Simulation summary

Within WC, Sn [Pm-3m, No. 221] (remark: doubtful) is found to have a density of electronic states g(E) within roughly 0.2 eV on either side of the Fermi level of 0.584 states/eV per atom. Within GGA-PBE, HfW2TiSi4 [Pm, No. 6] (+0.5% biaxial strain in the (001) plane) is found to have a density of electronic states g(E) within roughly 0.2 eV on either side of the Fermi level of 0.329 states/eV per atom. Within PW91, a two-dimensional crystal of W4STe7 is found to have a density of electronic states g(E) within roughly 0.2 eV on either side of the Fermi level of 0.185 states/eV per atom. Within LDA, NbPI [P-6m2] is found to have a density of electronic states g(E) within roughly 0.2 eV on either side of the Fermi level of 0.574 states/eV per atom. Within GGA-PBEsol, ZrVSiGe [Pmm2, No. 25] is found to have a density of electronic states g(E) within roughly 0.2 eV on either side of the Fermi level of 0.540 states/eV per atom. YPt2CdP [P4/nmm, No. 129] was studied in r²SCAN, where its density of electronic states g(E) within roughly 0.2 eV on either side of the Fermi level equals 0.416 states/eV per atom. Ni2Sn [P6_3/mmc, No. 194] (at 10 GPa) was studied in SCAN, where its density of electronic states g(E) within roughly 0.2 eV on either side of the Fermi level equals 0.547 states/eV per atom. Within GGA-PBEsol, MnFeCo4Ni2 [P3m1, No. 156] (+2% biaxial strain in the (0001) plane) is found to have a density of electronic states g(E) within roughly 0.2 eV on either side of the Fermi level of 1.138 states/eV per atom, a spin polarisation of the electronic states near the Fermi level of -31.95 %, a maximum atom-resolved spin moment of 2.397 μB, a strain energy of 12.36 meV/atom and an average in-plane stress (σxx + σyy)/2 (tensile > 0) of 8.935 GPa. CaCdZn [Ima2, No. 46] (+3% biaxial strain in the (001) plane) was studied in r²SCAN+D3(BJ), where its density of electronic states g(E) within roughly 0.2 eV on either side of the Fermi level equals 0.548 states/eV per atom. LaRh2Ge2 [I4/mmm, No. 139] (on the lattice of LaNi2Ge2) was studied in LDA, where its density of electronic states g(E) within roughly 0.2 eV on either side of the Fermi level equals 0.650 states/eV per atom. Within r²SCAN, MnNbSn2 [P2_1, No. 4] is found to have a density of electronic states g(E) within roughly 0.2 eV on either side of the Fermi level of 0.589 states/eV per atom, a spin polarisation of the electronic states near the Fermi level of -15.84 % and a maximum atom-resolved spin moment of 3.615 μB. Ti4TeO3 [P-6m2, No. 187] was studied in r²SCAN, where its density of electronic states g(E) within roughly 0.2 eV on either side of the Fermi level equals 0.878 states/eV per atom. rock-salt ZrC [Fm-3m] was studied in RPBE, where its density of electronic states g(E) within roughly 0.2 eV on either side of the Fermi level equals 0.154 states/eV per atom and its mean Fermi speed equals 5.651 10⁵ m/s. HfZrCrN3 [I4mm, No. 107] was studied in GGA-PBE, where its density of electronic states g(E) within roughly 0.2 eV on either side of the Fermi level equals 0.338 states/eV per atom and its spin polarisation of the electronic states near the Fermi level equals 5.00 %. Within GGA-PBE, rock-salt InTe (at 4 GPa) is found to have a density of electronic states g(E) within roughly 0.2 eV on either side of the Fermi level of 0.449 states/eV per atom. Within GGA-PBE, Nb3Zr2N5 [R-3m, No. 166] is found to have a density of electronic states g(E) within roughly 0.2 eV on either side of the Fermi level of 0.443 states/eV per atom. ZrScAuGa [F-43m, No. 216] was studied in GGA-PBEsol, where its density of electronic states g(E) within roughly 0.2 eV on either side of the Fermi level equals 1.360 states/eV per atom and its mean Fermi speed equals 1.882 10⁵ m/s. PbZnSTe [P4/mmm] (at 1.5 GPa) was studied in r²SCAN, where its density of electronic states g(E) within roughly 0.2 eV on either side of the Fermi level equals 0.279 states/eV per atom and its mean Fermi speed equals 5.906 10⁵ m/s. Within GGA-PBE, YRe2SiC [Cmcm, No. 63] is found to have a density of electronic states g(E) within roughly 0.2 eV on either side of the Fermi level of 0.447 states/eV per atom. WMoP2As2 [Cm] was studied in rSCAN, where its density of electronic states g(E) within roughly 0.2 eV on either side of the Fermi level equals 0.169 states/eV per atom. Within GGA-PBEsol, ZrTiSi2 [Pmc2_1, No. 26] is found to have a density of electronic states g(E) within roughly 0.2 eV on either side of the Fermi level of 0.306 states/eV per atom. Within GGA-PBEsol, rock-salt LaS [Fm-3m] is found to have a density of electronic states g(E) within roughly 0.2 eV on either side of the Fermi level of 0.541 states/eV per atom and a mean Fermi speed of 7.319 10⁵ m/s. AgCu3Ni2Sn2 [Pmm2] was studied in GGA-PBEsol, where its density of electronic states g(E) within roughly 0.2 eV on either side of the Fermi level equals 0.447 states/eV per atom. Within r²SCAN, LaPtAl3 [I4mm, No. 107] is found to have a density of electronic states g(E) within roughly 0.2 eV on either side of the Fermi level of 0.461 states/eV per atom.